Simulation summary

GGA-PBEsol run on Mn2HfTiO6 [R3, No. 146] (remark: doubtful: it includes the strain energy of another functional's geometry) finished: formation energy from the elements = -2.6 eV/atom
GGA-PBEsol run on Pb2ZrTiO6 [P4mm, No. 99] finished: formation energy from the elements = -2.5 eV/atom
PBEsol+D3(BJ) run on In2B2PSbAs2 [C2, No. 5] (remark: doubtful: it includes the strain energy of another functional's geometry) finished: formation energy from the elements = 0.1 eV/atom
PBE+U run on Eu3In4Si6 [P-3m1, No. 164] finished: formation energy from the elements = -0.2 eV/atom
DFT-LDA run on Ti2AlC MAX phase [P6_3/mmc, No. 194] (remark: doubtful: it includes the strain energy of another functional's geometry) finished: formation energy from the elements = -0.8 eV/atom
PBE+D3(BJ) run on ScSbSe2Te [R3m, No. 160] finished: formation energy from the elements = -0.9 eV/atom
DFT-LDA run on Ba2LaAsO6 [Fm-3m, No. 225] (remark: doubtful: it includes the strain energy of another functional's geometry) finished: formation energy from the elements = -2.9 eV/atom
PBE+D4 run on Na4SrSe2F2 [P4/mmm] finished: formation energy from the elements = -1.7 eV/atom
MACE-MPA-0 (machine-learned potential) run on ScAlN2 [Pna2_1, No. 33] finished: formation energy from the elements = -1.5 eV/atom
WC run on Ag2MnSn [Fm-3m, No. 225] (remark: doubtful: it includes the strain energy of another functional's geometry) finished: formation energy from the elements = 0.2 eV/atom
GGA-PBE run on SiSI2 [C2/m] (remark: doubtful: it includes the strain energy of another functional's geometry) finished: formation energy from the elements = 0.0 eV/atom
MS2 run on TaSbS8 [P422] (remark: doubtful: it includes the strain energy of another functional's geometry) finished: formation energy from the elements = -0.3 eV/atom
GGA-PBEsol run on Ca3Pb3Nb4S16 [C2/m, No. 12] finished: formation energy from the elements = -0.9 eV/atom
MACE-MPA-0 (machine-learned potential) run on TiNbMoSi6 [P2] finished: formation energy from the elements = -0.5 eV/atom
PET-MAD-S 1.6 (machine-learned potential) run on Na2NI [P-6m2, No. 187] finished: formation energy from the elements = -0.7 eV/atom
GGA-PBE run on Ge5SiN8 [I-4] (remark: doubtful) finished: formation energy from the elements = -0.1 eV/atom
MACE-MPA-0 (machine-learned potential) run on CuSbS2O8 [Pm] finished: formation energy from the elements = -1.3 eV/atom
DFT-LDA run on InGa5Al2S8 [P3m1, No. 156] (remark: doubtful: it includes the strain energy of another functional's geometry) finished: formation energy from the elements = -0.8 eV/atom
SevenNet-l3i5 (machine-learned potential) run on ScInO3 [R32, No. 155] finished: formation energy from the elements = -2.5 eV/atom
PET-OMAD-S (machine-learned potential) run on HfMo3N4 [P-3m1, No. 164] finished: formation energy from the elements = -0.8 eV/atom
MACE-MPA-0 (machine-learned potential) run on CuZn6O7 [Imm2, No. 44] finished: formation energy from the elements = -1.4 eV/atom
GGA-PBEsol run on NiIn3 [P6_3/mmc, No. 194] finished: formation energy from the elements = 0.1 eV/atom
GGA-PBE run on ReMoO6 [P4/mmm, No. 123] finished: formation energy from the elements = -1.8 eV/atom
SevenNet-0 (machine-learned potential) run on SnSi3O8 [P-4m2, No. 115] finished: formation energy from the elements = -2.4 eV/atom
WC run on ScPb2BiO6 [Amm2, No. 38] (remark: doubtful: it includes the strain energy of another functional's geometry) finished: formation energy from the elements = -1.6 eV/atom
DFT-LDA run on KScCuO3 [Imm2, No. 44] (remark: doubtful: it includes the strain energy of another functional's geometry) finished: formation energy from the elements = -2.1 eV/atom
GGA-PBEsol run on CdZn2SSe2 [P3m1, No. 156] finished: formation energy from the elements = -0.7 eV/atom
MACE-MPA-0 (machine-learned potential) run on KLuHf2O6 [Pmm2] finished: formation energy from the elements = -3.4 eV/atom
GGA-PBEsol run on YTiGe [P4/nmm, No. 129] finished: formation energy from the elements = -0.8 eV/atom
DFT-LDA run on NaCd4As3 [R-3m, No. 166] (remark: doubtful: it includes the strain energy of another functional's geometry) finished: formation energy from the elements = -0.2 eV/atom
DFT-LDA run on Ta3W2Pt5 [P4/mmm, No. 123] finished: formation energy from the elements = -0.5 eV/atom
GGA-PBEsol run on Ba2SiNbS6 [P-3m1, No. 164] finished: formation energy from the elements = -1.4 eV/atom